## lithium indium vanadium oxide Li3InV2O8 in R3, Va_O^0 defect
DFT-r2SCAN results
vacancy-induced change in total magnetic moment: 0.00 μ_B

## intermetallic Ba3Pt7Au8 in P-62m, v_Pt^0 defect
DFT-r2SCAN results
vacancy-induced change in total magnetic moment: 0.00 μ_B

## zirconium titanium nitride ZrTi5N6 in C2/m, v_N^0 defect
DFT-r2SCAN results
vacancy-induced change in total magnetic moment: 0.00 μ_B

## magnesium gallium aluminum oxide MgGaAlO4 in Imma, v_O^0 defect
DFT-r2SCAN results
vacancy-induced change in total magnetic moment: 0.00 μ_B

## C15 LaPt2 in Fd-3m, neutral La vacancy
DFT-r2SCAN results
vacancy-induced change in total magnetic moment: 0.00 μ_B

## Na2Tl5Ag3Mg2Hg2S14 in C222, v_Ag^0 defect
DFT-r2SCAN results
vacancy-induced change in total magnetic moment: 0.00 μ_B

## protactinium zirconium nitride Pa4ZrN5 in I4/m, v_N^0 defect
DFT-PBEsol results
vacancy-induced change in total magnetic moment: 0.00 μ_B

## bismuth tin oxide Bi12SnO20 in I23, v_O^0 defect
DFT-r2SCAN results
vacancy-induced change in total magnetic moment: 0.00 μ_B

## hafnium zirconium nitride HfZr4N in C2/c, v_N^0 defect
DFT-r2SCAN results
vacancy-induced change in total magnetic moment: 0.00 μ_B

## ditellurium pentoxide in P21, v_O^0 defect
DFT-r2SCAN results
vacancy-induced change in total magnetic moment: 0.00 μ_B

## potassium calcium osmium oxide K2CaOsO6 in Fm-3m, v_O^0 defect
DFT-r2SCAN results
vacancy-induced change in total magnetic moment: 0.98 μ_B

## SrPb2S3 in Immm, neutral S vacancy
r²SCAN+rVV10 results
vacancy-induced change in total magnetic moment: 0.00 μ_B